Simulation summary

In2 Rh1 Y5 (Pbam) / r²SCAN / reflectance at 450 nm: 41 % / reflectance at 550 nm: 50 % / reflectance at 633 nm: 55 % / reflectance at 650 nm: 55 %
Ta6Cu8Be15 (Fm-3m) / r²SCAN / reflectance at 450 nm: 51 % / reflectance at 550 nm: 57 % / reflectance at 633 nm: 58 % / reflectance at 650 nm: 59 %
Li6Ir2Ge (R-3m) / r²SCAN / reflectance at 450 nm: 57 % / reflectance at 550 nm: 57 % / reflectance at 633 nm: 56 % / reflectance at 650 nm: 56 %
Ga1 Pd9 Sn2 (P4/mmm) / r²SCAN / reflectance at 450 nm: 63 % / reflectance at 550 nm: 67 % / reflectance at 633 nm: 67 % / reflectance at 650 nm: 66 %
Ca3Au4Bi (R-3m) / r²SCAN / reflectance at 450 nm: 59 % / reflectance at 550 nm: 60 % / reflectance at 633 nm: 60 % / reflectance at 650 nm: 60 %
Al1 In1 La2 Ni2 (Cm) / r²SCAN / reflectance at 450 nm: 51 % / reflectance at 550 nm: 51 % / reflectance at 633 nm: 53 % / reflectance at 650 nm: 54 %
RhTe2S6 (C2/m) / r²SCAN+rVV10 / reflectance at 450 nm: 41 % / reflectance at 550 nm: 38 % / reflectance at 633 nm: 37 % / reflectance at 650 nm: 36 %
Ca3 Ga8 Pt3 (Immm) / r²SCAN / reflectance at 450 nm: 55 % / reflectance at 550 nm: 57 % / reflectance at 633 nm: 56 % / reflectance at 650 nm: 56 %
Ca1 Zn4 (I4/mmm) / r²SCAN / reflectance at 450 nm: 68 % / reflectance at 550 nm: 80 % / reflectance at 633 nm: 78 % / reflectance at 650 nm: 78 %
BaCaNi4Si2 (P-6m2) / r²SCAN / reflectance at 450 nm: 48 % / reflectance at 550 nm: 43 % / reflectance at 633 nm: 51 % / reflectance at 650 nm: 53 %
Rh5CuGa4 (P4/mmm) / r²SCAN / reflectance at 450 nm: 50 % / reflectance at 550 nm: 49 % / reflectance at 633 nm: 52 % / reflectance at 650 nm: 52 %
Ca1 In1 Sb1 (Cmcm) / r²SCAN+rVV10 / reflectance at 450 nm: 51 % / reflectance at 550 nm: 46 % / reflectance at 633 nm: 41 % / reflectance at 650 nm: 41 %
Ba2ScPd7P3 (I-4m2) / r²SCAN / reflectance at 450 nm: 43 % / reflectance at 550 nm: 47 % / reflectance at 633 nm: 47 % / reflectance at 650 nm: 48 %
Au1 S2 Ta14 (R3̄) / r²SCAN / reflectance at 450 nm: 53 % / reflectance at 550 nm: 55 % / reflectance at 633 nm: 57 % / reflectance at 650 nm: 57 %
La3Pd2Zn2Ge4 (Immm) / r²SCAN / reflectance at 450 nm: 50 % / reflectance at 550 nm: 49 % / reflectance at 633 nm: 46 % / reflectance at 650 nm: 45 %
ScZnAlGe2 (P3m1) / r²SCAN / reflectance at 450 nm: 55 % / reflectance at 550 nm: 45 % / reflectance at 633 nm: 48 % / reflectance at 650 nm: 49 %